Q: What does GGA-PBEsol give for cubic aluminum phosphide (under an applied pressure of 8 GPa)?
A: The a-axis lattice constant is 5.326 Å, the density ρ is 2.547 g/cm3, the average nearest-neighbor distance is 2.306 Å, the shortest Al–X distance (X in the first shell) is 2.306 Å, the longest Al bond length in the first coordination shell is 2.306 Å and the ΔV/V_0 is -7.543 %.
In experiments on AlP (F-43m) at ambient pressure, a = 5.463 Å (298 K) and the density is 2.424 g/cm³.

Task: estimate the B3PW91 result for ordered Si0.5Ge0.25Sn0.25 [P-4m2] (under biaxial strain of -1.5% in the (001) plane).
Answer: theoretical VBM–CBM gap 1.24 eV